C13H16O4S2 (space group P21) / r²SCAN+rVV10 / electron effective mass along the b axis 4.0 m₀